{"formula": "c-Si", "case": "substitutional Ga neighboring interstitial Co, charge 0, spin 1, about C3v symmetry, nucleus: Co with 1 Ga at 2.43 Å and 9 Si at 2.45 to 2.76 Å, part of the defect and with the most spin", "xc": "DD-PBE0 on HSE06 geometries", "remark": "not checked against measurements", "quadrupole coupling eQVzz/h of ⁵⁹Co [MHz]": 13.6}